Simulation summary

Au1 Cl2 I1 (C2/m, monoclinic) was studied in rev-vdW-DF2, where its volume per atom equals 29.9 A^3/atom.
calcium iridium nitride (Ca$_{4}$IrN$_{3}$) (C2/m, monoclinic) was studied in r2SCAN+rVV10, where its volume per atom equals 17.9 A^3/atom.
Within DFT (r2SCAN), the Hf-Pd-Ag compound Hf$_{4}$PdAg (P4/mmm, tetragonal) is found to have a volume per atom of 19.9 A^3/atom.
Within DFT (r2SCAN), scandium tantalum sulfide (ScTaS$_{4}$) (P2, monoclinic) is found to have a volume per atom of 22.5 A^3/atom.